DFT results

[PBEsol] HfSn₂SiO₈ (space group Cmm2): transverse elastic wave velocity in the polycrystal = 3.940 km s⁻¹, θD from elastic constants = 586.7 K
[PBEsol] ordered ZnGeP₀.₅As₁.₅ (space group C2): transverse elastic wave velocity in the polycrystal = 2.895 km s⁻¹, θD from elastic constants = 343.4 K
[PET-OMat-S (machine-learned potential)] ordered HfZrCo₂Zn₀.₅Cd₀.₅ (space group C2): transverse elastic wave velocity in the polycrystal = 1.950 km s⁻¹, θD from elastic constants = 258.1 K
[PET-OMat-S (machine-learned potential)] ordered CoPSe₀.₅S₀.₅ (space group P2₁): transverse elastic wave velocity in the polycrystal = 4.295 km s⁻¹, θD from elastic constants = 586.9 K